compound & case & functional & remark & log10 of the forward prefactor in s⁻¹ at 250 °C, with the adsorbed state as the initial state & log10 of the forward rate constant from the adsorbed state (s⁻¹) at 250 °C \\
\hline
amorphous SiO2 with 4.1 OH per nm² & reaction O-H* + Ru(cymene)(chd) → O-Ru(chd)(cymene·H)* (Ru(cymene)(chd) = (1,3-cyclohexadiene)(p-cymene)ruthenium) at a full inhibitor layer of bis(dimethylamino)dimethylsilane (bound by SiMe2(NMe2)2 + H* → SiC4H12N* + C2H7N; 2.1 per nm²), 1.45 nm² cell, gas at 10 Pa & transition-state theory on r2SCAN+rVV10 & not checked against measurements; from a constrained structure, not a true saddle; one patch of a glass that a learned potential made; the slab has a lower form; with estimated vibrations & 12.2 & -7.7 \\